Calculated properties

A neutral Sb-on-Pd antisite (site 1 of 3) in Sr2Pd4As3Sb (space group P-4m2) (30-atom cell) was studied in r2SCAN, where its average nearest-neighbor outward relaxation at the defect site equals 0.247 angstrom and its largest host-atom relaxation distance equals 0.248 angstrom.
Within r2SCAN, a neutral Sn vacancy (site 7 of 7) in Sn7Ge9 (space group P3m1) (48-atom cell) is found to have an average nearest-neighbor outward relaxation at the defect site of -0.753 angstrom and a largest host-atom relaxation distance of 2.355 angstrom.
Within r2SCAN, a neutral Se vacancy (site 4 of 4) in MgZn4Se4Te (space group Cm) (30-atom cell) is found to have an average nearest-neighbor outward relaxation at the defect site of -0.185 angstrom and a largest host-atom relaxation distance of 0.808 angstrom.
A neutral Mn vacancy in MnVSe3 (space group Pm) (30-atom cell) was studied in r²SCAN+rVV10 (remark: doubtful), where its average nearest-neighbor outward relaxation at the defect site equals -0.044 angstrom and its largest host-atom relaxation distance equals 0.234 angstrom.
A neutral palladium vacancy (site 2 of 7) in Pt5Pd7 (space group Cm) (36-site supercell) was studied in r2SCAN, where its average nearest-neighbor outward relaxation at the defect site equals -0.056 angstrom and its largest host-atom relaxation distance equals 0.069 angstrom.
Within r2SCAN, a neutral nitrogen vacancy (next to 2 Al and 4 Sc) in YSc4AlN6 (space group Cm) (24-site supercell) is found to have an average nearest-neighbor outward relaxation at the defect site of 0.079 angstrom and a largest host-atom relaxation distance of 0.130 angstrom.
Neutral antisite arsenic on the phosphorus sublattice in CaNi4AsP2 (space group P4/mmm) (32-site supercell) was studied in r2SCAN, where its average nearest-neighbor outward relaxation at the defect site equals 0.130 angstrom and its largest host-atom relaxation distance equals 0.145 angstrom.
Neutral antisite copper on the zirconium sublattice in ZrAuCu4 (space group F-43m) (24-site supercell) was studied in r2SCAN, where its average nearest-neighbor outward relaxation at the defect site equals -0.024 angstrom and its largest host-atom relaxation distance equals 0.046 angstrom.
Within r2SCAN, a neutral Sb vacancy (site 4 of 4) in In5AlAs2Sb4 (space group P1) (36-atom cell) is found to have an average nearest-neighbor outward relaxation at the defect site of -0.217 angstrom and a largest host-atom relaxation distance of 1.129 angstrom.
Within r2SCAN, a neutral aluminum vacancy (next to 5 Cu and 3 Ru) in RuCu8Al3 (space group P3m1) (48-site supercell) is found to have an average nearest-neighbor outward relaxation at the defect site of -0.311 angstrom and a largest host-atom relaxation distance of 2.049 angstrom.
Neutral antisite tin on the mercury sublattice in BaHgSnS4 (space group Ama2) (28-site supercell) was studied in r2SCAN, where its average nearest-neighbor outward relaxation at the defect site equals 0.113 angstrom and its largest host-atom relaxation distance equals 0.294 angstrom.
A neutral As vacancy in In2Ga2P3As (space group Fmm2) (32-atom cell) was studied in r2SCAN, where its average nearest-neighbor outward relaxation at the defect site equals -0.145 angstrom and its largest host-atom relaxation distance equals 0.518 angstrom.
A neutral H vacancy in BaGaGeH (space group P3m1) (36-atom cell) was studied in r2SCAN, where its average nearest-neighbor outward relaxation at the defect site equals -0.044 angstrom and its largest host-atom relaxation distance equals 0.044 angstrom.
Neutral antisite nickel on the copper sublattice (next to 4 Al, 6 Cu and 2 Ni) in NiCu5Al2 (space group P4/mmm) (32-site supercell) was studied in r2SCAN, where its average nearest-neighbor outward relaxation at the defect site equals -0.014 angstrom and its largest host-atom relaxation distance equals 0.064 angstrom.
A neutral aluminum vacancy (site 3 of 3) in Ga3Al3PAs5 (space group Pm) (24-site supercell) was studied in r2SCAN, where its average nearest-neighbor outward relaxation at the defect site equals -0.047 angstrom and its largest host-atom relaxation distance equals 0.127 angstrom.
A neutral scandium vacancy in ScInGaN3 (space group C2/m) (24-site supercell) was studied in r2SCAN, where its average nearest-neighbor outward relaxation at the defect site equals 0.106 angstrom and its largest host-atom relaxation distance equals 0.146 angstrom.
A neutral Zr vacancy in Sc2HfZr4Ti (space group P4/mmm) (32-atom cell) was studied in r2SCAN, where its average nearest-neighbor outward relaxation at the defect site equals 0.038 angstrom and its largest host-atom relaxation distance equals 0.187 angstrom.
Within r2SCAN, neutral antisite copper on the zinc sublattice (site 3 of 3) in MgLa2Cu3Zn4 (space group P-4m2) (30-site supercell) (remark: doubtful: the cells may differ in a second way, such as a distortion that only some of them made, so their differences needn't come from the stated change) is found to have an average nearest-neighbor outward relaxation at the defect site of -0.027 angstrom and a largest host-atom relaxation distance of 0.262 angstrom.
Within r2SCAN, a neutral magnesium vacancy (next to 2 Au, 5 La, 4 Mg and 1 Pd) in Mg4La2PdAu (space group Amm2) (32-site supercell) is found to have an average nearest-neighbor outward relaxation at the defect site of -0.006 angstrom and a largest host-atom relaxation distance of 0.117 angstrom.
A neutral Pt vacancy in Hf2VPtN (space group P4/mmm) (30-atom cell) was studied in r2SCAN, where its average nearest-neighbor outward relaxation at the defect site equals -0.001 angstrom and its largest host-atom relaxation distance equals 0.143 angstrom.
A neutral rhodium vacancy in KSrRhH6 (space group F-43m) (36-site supercell) was studied in r2SCAN (remark: doubtful: the result may have an error that comes from the set-up or the analysis), where its average nearest-neighbor outward relaxation at the defect site equals -0.670 angstrom.
A neutral Ga vacancy (site 2 of 3) in InGa5Sb6 (space group R3) (24-atom cell) was studied in r2SCAN, where its average nearest-neighbor outward relaxation at the defect site equals -0.312 angstrom and its largest host-atom relaxation distance equals 0.353 angstrom.
Within r2SCAN, neutral antisite cadmium on the zinc sublattice (site 5 of 5) in CdHgZn5Te7 (space group R3m) (42-site supercell) is found to have an average nearest-neighbor outward relaxation at the defect site of 0.143 angstrom and a largest host-atom relaxation distance of 0.185 angstrom.
Within r2SCAN, a neutral molybdenum vacancy (site 1 of 2) in Ta4WMo3 (space group Pmmm) (32-site supercell) is found to have an average nearest-neighbor outward relaxation at the defect site of -0.044 angstrom and a largest host-atom relaxation distance of 0.046 angstrom.